Computed values

* silicon (100) surface in the 2×1 reconstruction with one hydrogen atom bonded to each dimer atom, Co atom (in C5H5Co; bonded to 5 C, and to 3 Si of the surface) of the adsorbed product of the step Si-H* + CoCp2 → Si-Co(C5H5)* + CpH, adsorbed at an areal density of 0.85/nm²: r2SCAN ΔSCF on r2SCAN+rVV10 geometries (remark: its lab check passed, but had no case like this; its calibration, in a metal, may not carry over; the product may have lower forms; about the mean of a spin-split line; less sure for a transition metal in a compound) cobalt 2p3/2 ionisation energy referred to the adsorbate-free surface's vacuum level after calibration against a single measured line 783.76 eV
* La-doped ferroelectric orthorhombic HfO2 (Pca2_1) with 12.5% of the cations substituted, the dopants clustered on neighboring sites and charge-compensating vacancies on 3.12% of the O sites, cell and ions relaxed to zero stress, Hf28La4O62 cell, single-domain state, 1 along the long axis, 3 along P measured from the fluorite phase: DFT-LDA (remark: not checked against measurements; the polar phase is strongly distorted) stiffness coefficient C11 335 GPa, stiffness coefficient C22 332 GPa, stiffness coefficient C33 390 GPa, stiffness coefficient C23 145 GPa, stiffness coefficient C13 141 GPa, stiffness coefficient C12 126 GPa
* CHCHCCH(a) → C2H2(a) + CHC(a) on the molybdenum (110) surface: rev-vdW-DF2 (remark: this method missed its lab check) barrier height from the adsorbed reactant to the transition state 0.41 eV
* unsupported (10-10) nanosheet of 6 cation layers taken from the wurtzite polymorph of AlN (P6_3mc), 2×1 surface unit cell, area 31 Å², NH3 adsorbed on both sides, 2 on each: r2SCAN+rVV10 (remark: not checked against measurements; sensitive to the arrangement of H; the k-mesh can miss a band edge) average bulk-based EA of the two surfaces 1.04 eV
* free-standing (100) slab of monoclinic (P21/c) Hf0.5Zr0.5O2 with 6 cation layers, Hf planes alternating with Zr planes, no capping or adsorbates: r2SCAN+rVV10 (remark: not checked against measurements) average surface M–O_2c bond length 1.97 Å, Bader partial charge averaged over surface oxygen atoms bridging 2 cations -1.21 e, average surface M–O_4c bond length 2.24 Å, Bader partial charge averaged over surface oxygen atoms bridging 4 cations -1.38 e
* bare W(110), bis(ethylbenzene)molybdenum adsorbed on a full inhibitor layer of acetic acid (bound by AcOH → C2H3O2* + ½ H2; 7.4 per nm²), less one molecule per cell,, 1.48 nm² cell, gas at 10 Pa: transition-state theory on r2SCAN+rVV10 (remark: not checked against measurements; with estimated vibrations) common logarithm of the fraction of sites occupied by the intact molecule at equilibrium at 250 °C, disregarding reactions -9.4
* isolated neutral Na–Bi atom pair, lowest-energy electronic state found: scalar-relativistic r2SCAN energy of the highest occupied orbital at an internuclear distance of 2 Å -3.67 eV, energy of the highest occupied orbital at an internuclear distance of 2.2 Å -3.84 eV, energy of the highest occupied orbital at an internuclear distance of 2.4 Å -3.87 eV, energy of the highest occupied orbital at an internuclear distance of 2.6 Å -3.87 eV
* amorphous 1:3:2 indium-gallium-zinc oxide, In atom (bonded to 5 O at 2.09 to 2.18 Å), defect-free quenched configuration #4: r2SCAN meta-GGA (remark: such values missed their lab check, which had only other elements; a learned potential made the glass) C_Q(¹¹⁵In) -231 MHz, quadrupolar asymmetry parameter ηQ 0.35
* δ-Ni2Si(100) slab in which one Si atom 3.1 Å below the Ni-terminated surface is replaced by Pt, unit cell with b < a < c: BEEF-vdW on rescaled rev-vdW-DF2 geometries (remark: the same calculation in rev-vdW-DF2 missed its lab check on pure metals; a whole plane shifted sideways, so it may depend on the slab's size) ΔE_seg (this site minus the equivalent site at 3.5 Å depth) -0.12 eV
* Ta at the (10-11)[1-210] symmetric tilt grain boundary in hcp Ru, one solute atom per 0.66 nm²: RPBE (remark: only its sign in r2SCAN was checked against measurements) Rice-Wang embrittlement energy per solute atom, signed negative for embrittlers and positive for cohesion enhancers, solute at its lowest-energy site on either fracture surface 0.05 eV
* a-Ta2O5 (4.7 OH/nm²), reaction O-H* + MoO2Br2 → O-MoO2Br* + HBr, surface cell area 1.27 nm²: optB88-vdW//r2SCAN+rVV10 (remark: r2SCAN+rVV10 missed its lab check on barriers; a lower path may exist; includes a surface proton's move; one patch of a glass that a learned potential made; the slab has a lower form) activation energy from the adsorbed state 0.51 eV
* gas-phase ligand exchange Cu(P(CH3)3)Cp + AlH3 → CuH(P(CH3)3) + AlH2Cp: ωB97M-V on a saddle from the learned potential OrbMol-v2 (remark: not checked against measurements; DFT didn't confirm this saddle) ΔEel(separated reactants → TS) for step 1 of 2 on the singlet potential energy surface -64.2 kJ/mol
* 4H-silicon carbide, fluorine on the carbon site, at the 2b Wyckoff position with 4 Si nearest neighbours, average distance 1.88 Å: G₀W₀@r2SCAN + r2SCAN relaxation energies (remark: the host's gap may be too narrow; not converged with the cell's size; not checked against measurements) (+/0) charge transition level above the VBM 2.86 eV
* Hf2Pd2In (P4/mbm): TASK (remark: not checked against measurements; the lattice has imaginary phonons at 295 K in one or more functionals) spin-summed Fermi surface area 18.4 Å⁻², average carrier speed at the Fermi level 5.81 ×10⁵ m/s, g(EF), electronic density of states per atom at the Fermi level 0.432 states/(eV atom)
* cubic boron arsenide, iron on the boron site: r2SCAN with HSE06 band edges (remark: this method missed its lab check on levels) zero-phonon line energy E_ZPL for capture of a hole by the defect with charge -1 1.10 eV, relaxation energy for hole capture in charge state -1 0.12 eV, average phonon energy ⟨ħω⟩ for hole trapping at a defect of charge -1 50 meV, lower bound on the Huang–Rhys factor S for hole capture in charge state -1 2.3, crossing-point barrier for nonradiative multiphonon hole capture by the center in charge state -1 2.11 eV, emission FWHM at room temperature for hole capture in charge state -1 0.21 eV
* WSi2 (I4/mmm), free-standing 0.44 nm diameter [001] nanowire, 9 atoms per repeat, as W3Si6, 300 K, current along the wire: r2SCAN meta-GGA (remark: not checked against measurements; partly reconstructed from the ideal cut; magnetic here, unlike the bulk, perhaps spuriously; another spin state competes) ballistic conductance Gb with EF shifted by -0.2 eV 1.73 G₀, ballistic conductance Gb with EF shifted by -0.1 eV 1.51 G₀, ballistic conductance Gb with EF shifted by +0.1 eV 1.48 G₀, ballistic conductance Gb with EF shifted by +0.2 eV 1.48 G₀
* amorphous HfO2 with 6.7 OH per nm², reaction O-H* + Hf(NMe2)4 → O-Hf(NMe2)3* + HNMe2 (Hf(NMe2)4 = tetrakis(dimethylamido)hafnium) at a full inhibitor layer of hexafluoroacetylacetone (enol) (bound by Hhfac + OH* → C5HO2F6* + H2O; 2.5 per nm²), 1.19 nm² cell: rev-vdW-DF2//r2SCAN+rVV10 (remark: not checked against measurements; a surface atom is drawn up, over an unknown barrier; an unconfirmed saddle; one patch of a glass that a learned potential made) saddle-point energy relative to the isolated reactants 1.76 eV, activation energy from the adsorbed state 2.30 eV, shift of the transition-state energy by the inhibitor, inhibited less uninhibited surface, each at its best site 3.43 eV
* Ir(CH2CHCH2)(ads) → Ir(CH2CHCH)(ads) + H(ads) on the Ir(211) surface: harmonic transition-state theory on RPBE//rev-vdW-DF2 log10 of the forward rate coefficient in s⁻¹ at 200 °C 7.1, log10 of the forward rate coefficient in s⁻¹ at 300 °C 8.1, log10 of the forward rate coefficient in s⁻¹ at 400 °C 8.8, log10(k_rev/s⁻¹) at 300 °C, per site at unit coverages 5.7
* alpha-quartz SiO2 (P3221), Cr on Si's site, charge -2, spin 2, about C2 symmetry, nucleus: Si with 4 O at 1.56 to 1.65 Å, 3.11 Å from the atom with the most spin, mean of 2 alike: PBEsol on HSE06 geometries spin-up minus spin-down electron count in the atom's Voronoi cell 0.008 electrons
* Si44N62H26 model of a-SiN:H with 20% hydrogen content, reaction Si-H + HBr → Si-Br + H2 of one molecule with one Si-H bond, one representative bond, length 1.48 Å, reacting Si center with 1 H and 3 N neighbors, departing H with 1 Si: rev-vdW-DF2 on r2SCAN+rVV10 geometries (remark: barely checked against measurements; the glass is a bond-switching model; probably about 0.2 eV too low, to judge by coupled cluster on molecules) barrier height ΔE‡ relative to the infinitely separated molecule and glass 1.68 eV, E_act with respect to the molecule's most favorable state next to the bond 1.24 eV
* reaction Nb(Cp)* → Nb* + (Cp)* on Si-terminated NbSi2(10-12): harmonic transition-state theory on optB88-vdW//rev-vdW-DF2 (remark: the same calculation in rev-vdW-DF2 missed its lab check on barriers; the surface itself rearranges; a much lower path may exist; DFT didn't follow the whole path) log10(k_rev/s⁻¹) at 300 °C, per site at unit coverages 5.4
* gaseous AsHPh, name: hydrido(phenyl)arsenic: binary-encounter-Bethe (BEB) theory on Hartree-Fock orbitals with an ωB97M-V threshold (remark: not checked against measurements) maximum total electron-impact ionization cross section 16.5 Å², electron ionization (EI) cross-section peak energy 69 eV
* diamond (carbon), substitutional oxygen, q = +1, 1 unpaired spin: r2SCAN meta-GGA interatomic separation r(O-C) for the 3 C atoms closest to O 1.55 Å, O–C stretching force constant for the 3 nearest C neighbors 1.2 eV/Å², separation between oxygen and its 4th closest neighboring carbon atom 2.09 Å, O–C stretching force constant for the 4th nearest C atom 5.7 eV/Å²
* wurtzite gallium nitride, nitrogen self-interstitial, charge +1, Cs symmetry, local vibrational mode: the highest of 2, mainly a stretch of N-N: r2SCAN meta-GGA normalised kinetic energy distribution (KED) weight in the mode for a neighbouring N atom 1.26 Å away from the defect's N 0.51, KE(defect N)/KE(mode) 0.49, polar angle θ of the displacement relative to c (defect N) 56 deg
* reaction Mo(CH3NCH2)(N(CH3)2)* → Mo(N(CH3)2)* + CH3NCH2* on Si-terminated Mo3Si(110): optB88-vdW//rev-vdW-DF2 (remark: the same calculation in rev-vdW-DF2 missed its lab check) barrier height from the adsorbed reactant to the transition state 1.17 eV
* gas-phase dissociative electron attachment e⁻ + ZnEt(CF3) → Zn(CF3)⁻ + C2H5: r2SCAN-D4//ωB97X-D3(BJ) (remark: not checked against measurements) thermodynamic threshold (T = 0 K) 1.03 eV
* F-covered Al(110) at a coverage of 26.7 F atoms/nm², starting from the clean surface, 0.90 nm² supercell: r2SCAN+rVV10 (remark: a rebuilt layer, which a real surface needn't reach; from a provisional projection) mean F-Al ICOHP for added fluorine bonded to 2 Al -5.08 eV, mean ICOBI per F–Al bond, added F with 2 Al neighbors 0.38
* reaction of CoCl2 with SiH4 to form Co(SiH3)Cl and HCl in the gas phase: r2SCAN-D4//ωB97X-D3(BJ) (remark: not checked against measurements) ΔH_rxn at 298 K 148.6 kJ/mol
* w-GaN:Gd with Gd at 16.7% of cation sites, (0001)-oriented film at -1% biaxial strain, single Ga40Gd8N48 special quasirandom structure: r2SCAN+rVV10 average Born dynamical charge of Ga transverse to the c axis 2.67 e, mean Born effective charge of gallium parallel to the c axis 2.78 e, average Born dynamical charge of Gd transverse to the c axis 3.24 e, mean Born effective charge of gadolinium parallel to the c axis 3.47 e, average Born dynamical charge of N transverse to the c axis -2.76 e, mean Born effective charge of nitrogen parallel to the c axis -2.90 e
* the product complex of the gas-phase silylation RhCl3 + SiH4 → Rh(SiH3)Cl2 + HCl, singlet: ωB97M-V//ωB97X-D3(BJ) (remark: not checked against measurements; a ground state's spin is unsure) enthalpy relative to the separated reactants at 298 K -151.5 kJ/mol
* amorphous 1:1:2 indium-gallium-zinc oxide, O atom (bonded to 1 In and 2 Zn; 2.71 Å from the defect) at an O vacancy holding two H (charge +2; as one H on metal and a hydroxyl; the missing O was bonded to 2 In and 2 Zn; nearest metals Zn at 1.8 Å, In at 2.1 Å, In at 2.4 Å, Zn at 3.0 Å and Ga at 3.4 Å): LAK on r2SCAN geometries (remark: such values missed their lab check; a learned potential made the glass) nuclear quadrupole coupling constant C_Q of ¹⁷O 4.24 MHz
* gas-phase ion-pair formation e⁻ + GaMe2(NMe3) → GaMe2⁻ + NMe3⁺ + e⁻: r2SCAN-D4//ωB97X-D3(BJ) (remark: not checked against measurements) thermodynamic threshold (T = 0 K) 7.36 eV